Computed values

With DD-PBE0 on HSE06 geometries, we obtain for a defect pair of a Hf dopant on an Al site and a Zn dopant on an Al site (Hf_Al–Zn_Al) in AlN (charge +1, spin 1/2, about Cs symmetry, nucleus: N with 4 Al at 1.89 to 1.90 Å, 2.92 Å from the atom with the most spin) an a_iso(¹⁴N) of 2.58 MHz, a dipolar hyperfine coupling T of ¹⁴N (A∥ = A_iso + 2T) of 2.75 MHz, a C_Q(¹⁴N) of 0.34 MHz and a ∫(ρ↑ − ρ↓) dV over the atom's Voronoi cell of 0.048 electrons.